{"formula": "quartz (silicon dioxide)", "sg": "P3221", "case": "Al-C pair (Al_Si–C_Si), total spin moment of 1 μB in the 0 charge state and 0 μB in the -1 charge state", "xc": "HISS", "remark": "one vibration describes it poorly; such values missed their lab check", "Huang–Rhys factor for lattice relaxation after the charge-state change -1 → 0, evaluated in charge state 0": 57, "effective vibrational quantum ħΩ at charge 0 along the generalized coordinate Q between charge states 0 and -1 [meV]": 30, "Huang–Rhys factor for lattice relaxation after the charge-state change 0 → -1, evaluated in charge state -1": 36, "effective vibrational quantum ħΩ at charge -1 along the generalized coordinate Q between charge states 0 and -1 [meV]": 71, "emission FWHM at 0 K for electron capture in charge state 0 [eV]": 0.54}
{"formula": "zinc blende ZnTe", "case": "H interstitial defect (H_i), total spin moment of 1 μB in the 0 charge state and 0 μB in the -1 charge state", "xc": "DD-r2SCAN", "remark": "one charge is never the lowest (negative U); one vibration describes it poorly; from an extrapolated curve; such values missed their lab check", "Huang–Rhys factor for lattice relaxation after the charge-state change -1 → 0, evaluated in charge state 0": 59}
{"formula": "wurtzite gallium(III) nitride", "sg": "P63mc", "case": "Sc-F pair (Sc_Ga–F_i), total spin moment of 1 μB in the 0 charge state and 0 μB in the -1 charge state", "xc": "HISS", "remark": "one charge is never the lowest (negative U); one vibration describes it poorly; from an extrapolated curve; such values missed their lab check", "Huang–Rhys factor for lattice relaxation after the charge-state change -1 → 0, evaluated in charge state 0": 51}
{"formula": "α-quartz germanium oxide", "sg": "P3121", "case": "Ge vacancy (V_Ge), M_tot = 0 μ_B at q = -2, M_tot = 1 μ_B at q = -3, metastable state at q = -2", "xc": "DD-r2SCAN", "remark": "a lower electronic state was found; one charge is never the lowest (negative U); an unsure charge correction; one vibration describes it poorly; such values missed their lab check", "Huang–Rhys factor for lattice relaxation after the charge-state change -3 → -2, evaluated in charge state -2": 100, "effective vibrational quantum ħΩ at charge -2 along the generalized coordinate Q between charge states -2 and -3 [meV]": 53, "effective vibrational quantum ħΩ at charge -3 along the generalized coordinate Q between charge states -2 and -3 [meV]": 21}
{"formula": "HfZrO4", "sg": "Pc", "case": "interstitial N, net spin 0 μB at charge +5 and 1 μB at charge +4, in a metastable form at charge +4", "xc": "HSE", "remark": "one charge is never the lowest (negative U); an unsure charge correction; one vibration describes it poorly; a lower structure may be missing; such values missed their lab check", "Huang–Rhys factor for lattice relaxation after the charge-state change +4 → +5, evaluated in charge state +5": 28, "effective vibrational quantum ħΩ at charge +5 along the generalized coordinate Q between charge states +5 and +4 [meV]": 57, "Huang–Rhys factor for lattice relaxation after the charge-state change +5 → +4, evaluated in charge state +4": 110, "effective vibrational quantum ħΩ at charge +4 along the generalized coordinate Q between charge states +5 and +4 [meV]": 37}
{"formula": "β-silicon nitride", "case": "Ge-H pair (Ge_Si–H_i), total spin moment of 0 μB in the +1 charge state and 1 μB in the 0 charge state", "xc": "r²SCAN", "remark": "it has rearranged away from the named sites; one charge is never the lowest (negative U); one vibration describes it poorly; from an extrapolated curve; such values missed their lab check", "Huang–Rhys factor for lattice relaxation after the charge-state change +1 → 0, evaluated in charge state 0": 76}
{"formula": "cubic indium(III) phosphide", "sg": "F-43m", "case": "In-on-P antisite (In_P), total spin moment of 0 μB in the +4 charge state and 1 μB in the +3 charge state", "xc": "DD-r2SCAN", "remark": "one charge is never the lowest (negative U); one vibration describes it poorly; such values missed their lab check", "Huang–Rhys factor for lattice relaxation after the charge-state change +3 → +4, evaluated in charge state +4": 49, "effective vibrational quantum ħΩ at charge +4 along the generalized coordinate Q between charge states +4 and +3 [meV]": 11, "Huang–Rhys factor for lattice relaxation after the charge-state change +4 → +3, evaluated in charge state +3": 67, "effective vibrational quantum ħΩ at charge +3 along the generalized coordinate Q between charge states +4 and +3 [meV]": 8}
{"formula": "beta-gallia", "case": "P at the O position (P_O), on the O site with 4 Ga neighbours at a mean 2.01 Å, and after taking an electron on the O site with 3 Ga neighbours at a mean 1.87 Å, net spin 0 μB at charge +7 and 1 μB at charge +6", "xc": "HISS", "remark": "it has rearranged away from the named sites; the same atoms are lower as another defect; one charge is never the lowest (negative U); an unsure charge correction; one vibration describes it poorly; such values missed their lab check", "Huang–Rhys factor for lattice relaxation after the charge-state change +6 → +7, evaluated in charge state +7": 75, "effective vibrational quantum ħΩ at charge +7 along the generalized coordinate Q between charge states +7 and +6 [meV]": 33, "effective vibrational quantum ħΩ at charge +6 along the generalized coordinate Q between charge states +7 and +6 [meV]": 29}
{"formula": "m-hafnium dioxide", "case": "Lu-Lu pair (Lu_Hf–Lu_Hf), M_tot = 0 μ_B at q = 0, M_tot = 1 μ_B at q = -1, metastable state at q = -1", "xc": "r²SCAN", "remark": "one charge is never the lowest (negative U); one vibration describes it poorly; from an extrapolated curve; such values missed their lab check", "Huang–Rhys factor for lattice relaxation after the charge-state change -1 → 0, evaluated in charge state 0": 65}
{"formula": "m-zirconium oxide", "case": "Zr self-interstitial (Zr_i), M_tot = 0 μ_B at q = 0, M_tot = 1 μ_B at q = -1, metastable state at q = 0", "xc": "HSE", "remark": "one vibration describes it poorly; such values missed their lab check", "Huang–Rhys factor for lattice relaxation after the charge-state change -1 → 0, evaluated in charge state 0": 32, "effective vibrational quantum ħΩ at charge 0 along the generalized coordinate Q between charge states 0 and -1 [meV]": 14, "effective vibrational quantum ħΩ at charge -1 along the generalized coordinate Q between charge states 0 and -1 [meV]": 21}
{"formula": "wurtzite zinc(II) oxide", "sg": "P63mc", "case": "Te at the O position (Te_O), total spin moment of 0 μB in the +6 charge state and 1 μB in the +5 charge state", "xc": "DD-r2SCAN", "remark": "the same atoms are lower as another defect; it has rearranged away from the named sites; one charge is never the lowest (negative U); an unsure charge correction; one vibration describes it poorly; from an extrapolated curve; such values missed their lab check", "Huang–Rhys factor for lattice relaxation after the charge-state change +6 → +5, evaluated in charge state +5": 120}
{"formula": "sapphire (aluminium oxide)", "case": "Pt interstitial defect (Pt_i), M_tot = 0 μ_B at q = 0, M_tot = 1 μ_B at q = -1, metastable state at q = 0", "xc": "HSE", "remark": "one charge is never the lowest (negative U); one vibration describes it poorly; such values missed their lab check", "Huang–Rhys factor for lattice relaxation after the charge-state change -1 → 0, evaluated in charge state 0": 53, "effective vibrational quantum ħΩ at charge 0 along the generalized coordinate Q between charge states 0 and -1 [meV]": 21, "effective vibrational quantum ħΩ at charge -1 along the generalized coordinate Q between charge states 0 and -1 [meV]": 25, "PL FWHM (0 K, hole capture, initial charge -1) [eV]": 0.54}
{"formula": "4H-silicon carbide", "case": "P-H pair (P_C–H_i), k-type C site, M = 0 μB (q = +2), M = 1 μB (q = +1), metastable structure at q = +1", "xc": "HSE", "remark": "one charge is never the lowest (negative U); it has rearranged away from the named sites; the pair isn't bound at some charges; one vibration describes it poorly; from an extrapolated curve; such values missed their lab check", "Huang–Rhys factor for lattice relaxation after the charge-state change +2 → +1, evaluated in charge state +1": 8.0}